Ti5N (space group C2/c) | OFR2 | computed bandgap energy 0.00 eV